Calculated properties

| formula | system | method | remark | result |
|---|---|---|---|---|
| extra H₂O molecule, whole or dissociated into two OH groups, in amorphous In-Zn oxide (In:Zn = 2:1) | Fermi energy at the CB minimum, versus gaseous H2O | HISS | a learned potential made the glass; not checked against measurements, and a related check on crystals missed; without dispersion | site-to-site scatter (1σ) of the formation energy next to voids, q = 0, two hydroxyls 0.55 eV; σ(E_f) over sites next to voids, molecular form, q = 0 0.34 eV |
| molecular O2 at an interstitial site in a-In-Ga-O (In:Ga atomic ratio 3:1) | E_F at the CBM, relative to O2 gas | HSE06 (relaxed in HSE06) | a learned potential made the glass; not checked against measurements, and a related check on crystals missed; without dispersion | standard deviation of the defect formation energy over void-adjacent sites (q = 0) 0.23 eV; standard deviation of the defect formation energy over void-adjacent sites (q = -1) 0.30 eV; standard deviation of the defect formation energy over void-adjacent sites (q = -2) 0.24 eV |
| molecular N2 at an interstitial site in a-Ga-Zn-O (Ga:Zn atomic ratio 2:1) | E_F at the CBM, relative to N2 gas | HISS | a learned potential made the glass; not checked against measurements; without dispersion | standard deviation of the defect formation energy over void-adjacent sites (q = 0) 0.38 eV |